Computed values

Compound  Space group  System  experiment  Theory  Remark  Result
AgCu2BiF8  I-4  neutral fluorine-site vacancy (site 1 of 2), 24-atom supercell, elemental reference states  -  GGA-PBEsol  -  E_f 2.22 eV
Ru  R-3m  (0001) surface, 10.7 Å film  Ru (hcp, P63/mmc): work function 5.4 eV (single crystal, (0001) face)  r²SCAN  -  workfunction 5.01 eV
YScHf2P4  P2/m  neutral scandium-site vacancy, 32-atom supercell, elemental reference states  -  HSE06  doubtful: it includes the strain energy of another functional's geometry  E_f 3.64 eV
CrHfCN  P3m1  neutral Cr vacancy (site 3 of 3), 48-atom cell  -  HSE06  -  M_tot per cell 29.09 μB; highest spin moment of any atom 2.942 μB
PdSeO3 (palladium selenite)  -  neutral antisite palladium on the selenium sublattice in a sheet, 40 atoms per supercell  -  AM05  doubtful  electron affinity (EA) 4.54 eV
PdAu2In  P4/mmm  neutral palladium-site vacancy, 32-atom supercell, elemental reference states  -  PET-MAD-S 1.6 (machine-learned potential)  -  E_f 0.85 eV
Ag2Ga2SSe3  C2  (100) surface, 5.4 Å film  -  HSE06  -  electron affinity (EA) 4.12 eV
Hf4ZrC4N  R3m  neutral nitrogen interstitial, 40 atoms per supercell  -  HSE06  -  near-Fermi-level density of states (DOS, window half-width ≈ 0.4 eV) 0.113 states/eV per atom
(110)-oriented TaTcIrAl surface  F-43m  d_slab = 8.7 Å  -  LDA  -  near-Fermi-level density of states (DOS, window half-width ≈ 0.2 eV) 0.588 states/eV per atom
Nb2BGe  P63/mmc  Zn substituting for Ge, 1 in 8  -  r²SCAN  doubtful  energy of substitution 0.95 eV
Sc4RuCo  I422  -  -  r2SCAN+rVV10  -  E_form -0.30 eV/atom
ZrSnS3Se  Cm  neutral Se-on-S antisite (site 1 of 3), 36-atom cell, from the pure elements  -  LDA  doubtful: it includes the strain energy of another functional's geometry  E_f 0.30 eV